Calculations on příbramite (copper antimony diselenide) with r2SCAN+rVV10 yield a mean Bader charge on copper atoms of 0.43 e, a mean Bader charge on antimony atoms of 0.91 e and a mean Bader charge on selenium atoms of -0.67 e. Calculations on Na₂BiSnBr₈ (P2/m, monoclinic) with DFT-HSE06 yield a size of the largest magnetic moment inside any tin atomic sphere of 0.22 Bohr magnetons and a size of the largest magnetic moment inside any bromine atomic sphere of 0.11 Bohr magnetons. With r2SCAN+U+rVV10, we obtain for NiUCl6 (C2/m) a m_h* (2° from a) of 7.2 m0 and a m_h* (2° from c*) of 38 m0. Calculations on Sr4Fe3IrO12 (P4/m) with r2SCAN+U shifted to the HSE06 gap yield a refractive index n (λ → ∞) of 2.77, a clamped-ion dielectric permittivity ε(∞) of 7.65, a n at 589 nm of 2.91, a long-wavelength birefringence of 0.258, a birefringence Δn at 589 nm of 0.445 and an optical absorption edge at 1 μm⁻¹ (direct transitions only) of 1.59 eV. With DFT-r2SCAN, we obtain for LiPr(CO₃)₂ (C2/c, monoclinic) a closest C–O contact distance of 1.27 Å, a closest Li–O contact distance of 1.86 Å and a closest Pr–O contact distance of 2.49 Å. Calculations on AgNiIrF₆ (P3̄1c, trigonal) with r2SCAN+U yield an absolute local spin moment on Ni including SOC of 1.74 Bohr magnetons. Calculations on C13H8BrNOS (P21) with r2SCAN+rVV10 yield a zz component of the O electric-field-gradient tensor in its principal axis system of 15.8 ×10²¹ V/m², a quadrupole asymmetry parameter for oxygen of 0.48, a size of the O NMR quadrupolar coupling C_Q of 9.76 MHz, an O NQR frequency ν_NQR (highest line) of 2.81 MHz, a zz component of the N electric-field-gradient tensor in its principal axis system of -7.15 ×10²¹ V/m² and a quadrupole asymmetry parameter for nitrogen of 0.53. Calculations on NiInSn₃ (C2/m, monoclinic) with DFT-r2SCAN yield a real part of the dielectric constant at a wavelength of 633 nm of -20 and an imaginary permittivity ε″ at 633 nm of 36.